compound & system & theory & remark & nearest-neighbor F-Rh distance (shortest) [angstrom] & F solute Bader net charge [e] & change in grain boundary normal expansion with respect to the clean boundary [angstrom] \\
\hline
F at the Σ11 (113)[1-10] symmetric tilt grain boundary in fcc Rh & substituting for Rh, 8.35 solute atoms per nm² & r2SCAN & the solute changed the boundary's structure & 2.10 & -0.67 & -0.27 \\